Computed values

We ran HSE06 hybrid DFT on La2InSn (space group P4/mmm) and found that its mean density of states in a window of roughly ±0.2 eV centred on E_F is 0.707 states/eV per atom and its mean Fermi velocity ⟨v_F⟩ is 3.553 10⁵ m/s. When YC6 (space group R-3m, rhombohedral) (using the CaC6 cell parameters) is calculated with HSEsol, the theoretical energy band gap is 0.00 eV. When W2IrPt (space group I4/mmm, tetragonal) is calculated with PET-OMat-S (machine-learned potential), the Debye temperature Θ_D from the average sound velocity is 374.7 K. When Cd3MgS2Se2 (space group P3m1, trigonal) is calculated with GGA-PBEsol, the formation enthalpy is -0.76 eV per atom.